hexagonal Ga2S3 [P61], B substituting for Ga (site 2 of 2), 1 in 12 by MS0 (remark: doubtful: it includes the strain energy of another functional's geometry) => energy of substitution 1.12 eV
tetragonal CsKMnCl$_4$Br$_2$ [I-4m2, No. 119] by MACE-MPA-0 (machine-learned potential) => v$_t$ (polycrystal) 1.307 km s⁻¹, Debye temperature from elastic constants 136.3 K
delafossite AgInO$_2$ [R-3m, No. 166], $\mathrm{Te_{In}}$, 1 in 7 by SCAN+rVV10 (remark: doubtful: it includes the strain energy of another functional's geometry) => energy of substitution 3.70 eV
hexagonal Sc$_3$RhGa$_3$Si$_2$ [P-62m, No. 189] by PET-OMat-S (machine-learned potential) => average volume per atom 17.2 Å³/atom
Cd2HgSe2Te [Imm2], Bi substituting for Te, 1 in 5 by BEEF-vdW (remark: doubtful: it includes the strain energy of another functional's geometry) => energy of substitution 1.58 eV
orthorhombic Ga$_2$AlPAs$_2$ (010) surface [Imm2, No. 44], 4.0 Å film by r2SCAN => average nearest-neighbor distance 2.342 Å, film thickness t from the outermost nuclear positions 3.674 Å, shortest interatomic distance d$_{min}$ 2.280 Å
KGeVCl6 [P312], (11-20) surface, 9.8 Å film by HSE06 => electron affinity χ 4.90 eV
triclinic Cd$_4$HgS$_2$Se$_3$ [P1, No. 1], neutral $\mathrm{Hg_{i}}$, 30-atom cell, from the pure elements by PET-OMat-S (machine-learned potential) => formation energy E$_f$ 1.90 eV
ZrSnMoSe6 [P-31c] by r2SCAN+rVV10 (remark: doubtful: it includes the strain energy of another functional's geometry) => ΔH$_{mix}$ relative to ZrSn$_2$Se$_6$ (P-31c) and ZrMo$_2$Se$_6$ (P-31c) 29.61 meV atom⁻¹
B5N4As [Imm2], Zn substituting for B (next to 3 N), 1 in 25 by GFN1-xTB (tight binding) (remark: doubtful: the cell isn't fully relaxed) => density of electronic states g(E) within roughly 0.4 eV on either side of the Fermi level 0.043 states/eV per atom
rhombohedral BaCu$_3$S$_3$ [R-3, No. 148], neutral $\mathrm{S_{Cu}}$, 28-atom cell by r2SCAN => avg. 1NN radial relaxation around the defect (+ outward, − inward) 0.199 Å, largest host-atom relaxation distance 0.312 Å
monoclinic Ag$_5$Al$_6$ [C2/m, No. 12] by PBEsol (remark: without LO-TO splitting) => ω$_{max}$(Γ) 334 cm^-1
V4CrMn [P4/mmm] by HSE12s => density of electronic states g(E) within roughly 0.2 eV on either side of the Fermi level 0.597 states/eV per atom
monoclinic TiSnPt$_2$Se$_8$ [Cm, No. 8], nanosheet, 1 layer by HSE06+D3 => cleavage energy E$_{cl}$ 0.25 J/m^2
trigonal Cu$_2$Al$_3$ (11-20) surface [P-3m1, No. 164], 8.2 Å film by MS-B86bl => work function 4.38 eV
monoclinic In$_2$AlP$_3$ [Cm, No. 8] by r2SCAN => computed energy band gap 1.79 eV
rhombohedral Y$_8$GaTe$_4$S$_3$ [R-3m, No. 166], neutral $\mathrm{V_{Y}}$ (3-fold site), 32-atom cell, from the pure elements by PET-OMAD-S (machine-learned potential) => formation energy E$_f$ 1.82 eV
LiAgPb2Cl6 [R3] by N12 => computed width of the largest electronic gap close to E$_F$ 3.683 eV, computed HOMO-LUMO gap 3.683 eV
Hf5NbN6 [R32], neutral Nb-on-Hf antisite (site 2 of 2), 48-atom cell by PBEsol => density of electronic states g(E) within roughly 0.4 eV on either side of the Fermi level 0.289 states/eV per atom
LuMn2Ge2 [I4/mmm], (100) surface, 7.7 Å film by HSE06 (remark: doubtful) => work function 4.54 eV
hexagonal CaAuAs (11-20) surface [P-6m2, No. 187], 10.8 Å film by rev-vdW-DF2 => density of electronic states g(E) within roughly 0.2 eV on either side of the Fermi level 0.310 states/eV per atom
tetragonal RbCuMnS$_2$ [I-4m2, No. 119] by r2SCAN => net magnetic moment μ 1.00 μB/atom
trigonal ordered Sn$_{0.75}$Si$_{0.25}$O$_2$ [P3, No. 143] by PBEsol (remark: doubtful: the cell and its end members may not have kept one structure) => ΔH$_{mix}$ relative to SiO$_2$ (P6322) and SnO$_2$ (P6322) 8.702 meV atom⁻¹
triclinic NaIBr$_3$ (001) surface [P-1, No. 2], 16.1 Å film by HSE06 => electron affinity χ 4.59 eV
orthorhombic Sb$_2$S$_3$, $\mathrm{Se_{S}}$ (3-fold site), 1 in 24 by HSE06+D3(BJ) => computed width of the largest electronic gap close to E$_F$ 1.797 eV, computed HOMO-LUMO gap 1.797 eV; vs expt.: undoped Sb2S3 (orthorhombic, Pnma): band gap 1.7 eV (300 K)
Ga4PAs2Sb [P-42m], neutral O interstitial, 32-atom cell, from the pure elements by MACE-MPA-0 (machine-learned potential) (remark: doubtful) => formation energy E$_f$ -1.74 eV
monoclinic AgGaTe$_2$ (010) surface [P2$_1$/c, No. 14], 12.2 Å film by r2SCAN => E$_{surf}$ 0.23 J/m^2
Co2Ni3Si10 [I4/mmm], Sb substituting for Si (site 3 of 3), 10% Sb by r2SCAN => density of electronic states g(E) within roughly 0.4 eV on either side of the Fermi level 0.268 states/eV per atom
rhombohedral Co$_3$Ni$_2$ [R-3m, No. 166] by r2SCAN-L (remark: doubtful: it includes the strain energy of another functional's geometry) => E$_f$ 0.01 eV atom⁻¹
L10 NiFe [P4/mmm, No. 123], $\mathrm{Sn_{Ni}}$, 6.25% Sn by MS-PBEl => density of electronic states g(E) within roughly 0.4 eV on either side of the Fermi level 0.590 states/eV per atom, degree of spin polarisation around E$_F$ -39.79 %, total spin moment per cell 52.73 μ_B, largest single-site spin moment (m$_{max}$) 2.744 μ_B
monoclinic Pb$_2$CN$_2$BrCl [Cm, No. 8] by PBEsol => E$_f$ -0.48 eV atom⁻¹
Fe3Ni4 [Immm] by r2SCAN => lattice parameter a 2.510 Å, length of lattice vector b 3.490 Å, c lattice constant 17.75 Å, ρ 8.593 g/cm^3, average nearest-neighbor distance 2.484 Å, shortest interatomic distance d$_{min}$ 2.475 Å